Simulation summary

An O atom (neighbours Ga at 1.83 Å (which has 3 O), In at 2.06 Å (6 O), In at 2.13 Å (5 O); 2.73 Å from the defect) at an O vacancy holding two H (charge 0; as two H on metals; the missing O was bonded to 1 In, 1 Ga and 1 Zn; nearest metals Ga at 2.0 Å, Zn at 2.2 Å, In at 2.2 Å, Ga at 3.0 Å and Zn at 3.7 Å) in low-density a-InGaZnO4 model with ρ = 4.75 g·cm⁻³ was studied in DFT-r2SCAN (remark: such values missed their lab check; a learned potential made the glass), where its C_Q(¹⁷O) equals 4.71 MHz and its quadrupole asymmetry parameter η equals 0.46.